Calculated properties

Al2AsSb (R3m), +0.5% uniaxial strain along [11-20] by HSE06 → calculated smallest direct gap 1.109 eV
Na₂AgCl₃ (Immm, no. 71), biaxial ε_∥ = -2%, (001) plane by PBE0 → calculated smallest direct gap 5.339 eV, energy relative to the unstrained cell 2.766 meV/atom, mean in-plane stress, positive in tension -1.011 GPa
CaAsH (P2₁/m, no. 11) by QSGW → calculated smallest direct gap 2.057 eV
Pb4Se2STe (Cm) by optB88-vdW → calculated smallest direct gap 0.653 eV
FrCs₂I₃Br₆ (C2/m, no. 12), lattice parameters set to FrCs₂I₃Cl₆ values by DD-RSH-CAM → calculated smallest direct gap 3.778 eV
Cd₃BiClI₂ (Pm, no. 6) by HSE12s → calculated smallest direct gap 0.639 eV, hole mass (harmonic mean over directions) 0.165 m_e, shear modulus (Hill average) 5.97 GPa, Young's modulus (Hill average) 15.83 GPa, Poisson's ratio (Hill average) 0.326, longitudinal speed of sound in a polycrystal 2.179 km/s
antifluorite Mg₂C, biaxial ε_∥ = +3%, (001) plane by r2SCAN → calculated smallest direct gap 1.472 eV
Pb₃SnS₄ (R3̄m, no. 166) by evGW@r²SCAN → calculated smallest direct gap 0.489 eV
LuAlCO (P6₃mc, no. 186) by PBEsol → calculated smallest direct gap 2.257 eV
Mg2Cd3S4Se (Imm2), +1.5% biaxial strain in the (001) plane by BLYP → calculated smallest direct gap 1.505 eV
Sr₄Sb₂O (I4mm, no. 107) by DD-RSH-CAM → calculated smallest direct gap 1.943 eV
CsRbSbF₅ (Amm2, no. 38), biaxial ε_∥ = +0.8%, (100) plane by MS2 → calculated smallest direct gap 5.065 eV
Ag₂ZnSnTe₄ (I4̄, no. 82) by HSE06 → calculated smallest direct gap 0.897 eV
CsCl-type CsI (Pm3̄m, no. 221), P = 2 GPa by HLE17 → calculated smallest direct gap 5.289 eV; vs observed: CsI (Pm-3m) at ambient pressure: band gap 6.2 eV
CoI₃ (R3̄, no. 148), P = 3 GPa by HSE06 → calculated smallest direct gap 1.628 eV
RuAsSe (P2₁/c, no. 14) by r2SCAN → calculated smallest direct gap 1.063 eV
SbNO (I2₁2₁2₁, no. 24) by r2SCAN → calculated smallest direct gap 1.863 eV
ScInSb₂S₆ (R3m, no. 160), biaxial ε_∥ = +3%, (0001) plane by r²SCAN+rVV10 → calculated smallest direct gap 0.844 eV
ordered LiIn₀.₅Al₀.₅Se₂ (I4̄, no. 82) by DD-RSH-CAM → calculated smallest direct gap 3.825 eV
cubic InP (F4̄3m, no. 216), biaxial ε_∥ = -0.75%, (110) plane by HSE06 → calculated smallest direct gap 1.417 eV; vs observed: unstrained InP (cubic, F-43m): band gap 1.34 eV (293 K)
Ga₂Te₃ (I4₁md, no. 109), biaxial ε_∥ = +1.5%, (001) plane by r2SCAN → calculated smallest direct gap 1.488 eV
LiCd₂GaTe₄ (I4̄2m, no. 121), P = 6 GPa by r²SCAN+D3(BJ) → calculated smallest direct gap 2.248 eV
CsGaTe2 (P-1) by PBEsol → calculated smallest direct gap 1.759 eV
cubic ZnTe, biaxial ε_∥ = +1.5%, (111) plane by PBEsol → calculated smallest direct gap 1.040 eV; vs observed: unstrained ZnTe (F-43m): band gap 2.26 eV (298 K)